crystal  symmetry  case  theory  remark  result
CaMgTl₂BrCl₅  P1  pressure: 4 GPa  DD-r²SCANH  -  calculated energy band gap 5.40 eV
RbAgSb₂S₄  C2  in the RbKSb₂S₄ lattice  r²SCANh+SOC  doubtful: a control may not isolate what it is meant to, or may not be quite as described  calculated direct band gap 2.336 eV
Zn3PdAg  C2/c  -  rev-vdW-DF2  -  calculated energy band gap 0.00 eV
Cd₃SnTe₄ (cadmium tin telluride)  I4̄2m  -  DFT (PBEsol)  -  calculated energy band gap 0.60 eV